initially bare anatase TiO2(101) surface at an adsorbed HBr coverage of 1.7 nm⁻², 1.16 nm² supercell by HSE06//r2SCAN+rVV10 -> highest occupied level of the slab (relative to vacuum) -8.04 eV, lowest unoccupied level of the slab (relative to vacuum) -5.18 eV
wurtzite GaN with 25% Ca and 25% Hf on the cation sublattice, 0 GPa, one Ga24Ca12Hf12N48 quasirandom supercell, spatially uniform +P to −P switching through P6_3/mmc by LDA (remark: not checked against measurements) -> switching barrier 107.8 meV per formula unit, energy of the reversed state relative to the start, with the dopants left in place -6.5 meV per formula unit, spontaneous polarization (half the charge switched along c) 100.0 μC/cm²
Cr3Si-type trimolybdenum silicide, cell and coordinates from the r²SCAN meta-GGA by PBEsol + Boltzmann transport with a constant mean free path (remark: not checked against measurements) -> transverse orbital magnetoresistance Δρ/ρ (averaged over three axes, with field times mean free path at 100 T nm) 1.6 %, transverse orbital magnetoresistance Δρ/ρ (averaged over three axes, with field times mean free path at 1000 T nm) 35 %, longitudinal orbital magnetoresistance Δρ/ρ (averaged over three axes, with field times mean free path at 100 T nm) 0.24 %, longitudinal orbital magnetoresistance Δρ/ρ (averaged over three axes, with field times mean free path at 1000 T nm) 3.0 %
gas-phase reaction PCl2(SH) → PCl2 + SH by ωB97M(2)//PBE0-D3(BJ) (remark: not checked against measurements) -> bond dissociation enthalpy at 298 K 261.1 kJ/mol
amorphous SiO2 with 4.1 OH per nm², reaction BuCCH → C6H9* + H* (by C-H scission, opening one of the surface's Si-O bonds; BuCCH = 1-hexyne), 1.45 nm² cell by optB88-vdW//r2SCAN+rVV10 (remark: not checked against measurements; one patch of a glass that a learned potential made; the slab has a lower form) -> reaction energy (from the separated reactants to the adsorbed products, with the surface annealed) -0.35 eV
gas-phase ligand exchange Pt(MeCp)(CH3)3 + SiH2Cl2 → PtH(MeCp)(CH3)2 + SiHCl2CH3 by transition-state theory with Eckart tunneling on r2SCAN-D4//ωB97X-D3(BJ) (remark: not checked against measurements; part of the path wasn't followed, so the barrier may be higher) -> log10 of the rate constant in cm³ molecule⁻¹ s⁻¹ (100 °C, high-pressure limit) -33.8, log10 of the rate constant in cm³ molecule⁻¹ s⁻¹ (200 °C, high-pressure limit) -30.1, log10 of the rate constant in cm³ molecule⁻¹ s⁻¹ (300 °C, high-pressure limit) -27.6, log10 of the rate constant in cm³ molecule⁻¹ s⁻¹ (400 °C, high-pressure limit) -25.9
the reaction Ru(Me-amd)2(CO)2* → Ru(Me-amd)(CO)2* + Me-amd* on Ru(0001) precovered with 10.1 H per nm², 1.59 nm² cell, Me-amd: N,N'-dimethylacetamidinate by rev-vdW-DF2 (remark: this method missed its lab check on clean surfaces' barriers; the search may have missed a lower arrangement of the layer; DFT didn't follow the whole path) -> activation barrier from the adsorbed reactant 0.27 eV, energy of the transition state relative to the gas-phase reactant -2.72 eV
free-standing (101) slab of polar orthorhombic (Pca21) HfO2 with 8 cation layers, clean slab at -1.5% equibiaxial strain, polar axis along [001], surfaces named for the initial (as-cut) polarization direction by r2SCAN+rVV10 (remark: not checked against measurements) -> in-plane stress along the cell's 4.94 Å edge (of the equally strained bulk crystal, positive if tensile) -6.95 GPa, in-plane stress perpendicular to the cell's 4.94 Å edge (of the equally strained bulk crystal, positive if tensile) -6.37 GPa, in-plane shear stress magnitude along the cell's 4.94 Å edge (of the equally strained bulk crystal) 0.06 GPa
gaseous NbF2Cl, name: chlorodifluoroniobium by B2GP-PLYP-D3(BJ)//ωB97X-D3(BJ) (remark: not checked against measurements) -> vertical ionization energy 8.55 eV, adiabatic ionization energy 8.29 eV, vertical electron affinity 1.14 eV
Ga–O bond scission in Ga(OH)2(H2O)-OGa(OH)2(H2O), a molecular model of Ga2O3, via acidic hydrolysis with H3O⁺ in water, with 3 extra water molecules treated explicitly, 1 mol L⁻¹ etchant, via hydrolysis by B3LYP-D4/C-PCM (remark: this method missed its lab check; the metal has fewer neighbors than in many solids, so may react far more easily than its film; the metal may hold too few waters; ωB97M-V's barriers on metals are below measured ones; forms with a further bridge, which can be much lower, were left out) -> Gibbs energy rise at 25 °C (between the two points that set ωB97M-V's barrier) 34.7 kJ/mol
amorphous In-Ga-Zn-O (In:Ga:Zn = 2:2:1), In atom (bonded to 6 O; 3.56 Å from the defect) at interstitial H (charge -1; as a hydroxyl; nearest metals Ga at 2.7 Å, Zn at 2.7 Å, In at 2.9 Å, In at 2.9 Å and In at 3.1 Å) by LAK on r2SCAN geometries (remark: such values missed their lab check, which had only other elements; a learned potential made the glass; metals trap two of the electrons, and in HSE06 such forms are almost never as stable as charge +1) -> quadrupole coupling C_Q of ¹¹⁵In 203 MHz
gas-phase reaction HF + cyclo[NHSiH2NHSiH2] → NH2SiH2NHSiH2F, second reactant: a molecular model of a silazane ring of two Si; surface modeled: silicon nitride by ωB97X-D3(BJ) -> H-F distance (reacting bond in the first reactant) 0.93 Å, H-F Mayer bond order (reacting bond in the first reactant) 0.97
BOC(CH3)(CHC(CH3)(O))(a) fragmentation to acac(a) + B(a) on (111)-oriented nickel, acac: acetylacetonate by RPBE//rev-vdW-DF2 (remark: not checked against measurements) -> reaction energy (each species adsorbed separately) 1.19 eV
gas-phase ion-pair formation e⁻ + AcOnBu → CH3C(O)OCH2⁻ + nPr⁺ (rearranged) + e⁻, parent molecule: butyl acetate by B2GP-PLYP-D3(BJ)//ωB97X-D3(BJ) (remark: not checked against measurements) -> thermochemical threshold energy at 0 K 10.40 eV
otherwise H-covered Si(001) with a (2×1) reconstruction, reaction Si2H5* + H* → SiH2* + SiH4(g) (elimination from an adsorbed fragment; the group's SiH3 leaves with the other site's H) at neighbouring atoms of two dimers in one row (Si-Si2H5 and Si-H), 2.36 nm² supercell by rev-vdW-DF2//r2SCAN+rVV10 (remark: not checked against measurements) -> activation barrier 2.48 eV, reverse barrier (from the adsorbed products) 1.57 eV
TiN(100) (clean surface), reaction RuCp2 → Ru(C5H5)* + C5H5* (RuCp2 = bis(cyclopentadienyl)ruthenium), surface cell area 1.16 nm² by optB88-vdW//r2SCAN+rVV10 (remark: not checked against measurements) -> reaction energy (from the separated reactants to the adsorbed products) -1.66 eV